Calculated properties

Hf3S2SeTe3, neutral Se vacancy in a sheet, 36-atom cell by HSE06 (remark: doubtful: the k-mesh, or the interpolation on it, may be too coarse) -> computed widest gap near the Fermi level 0.557 eV, net spin moment of the cell 2 μB, largest spin moment on one atom 0.125 μB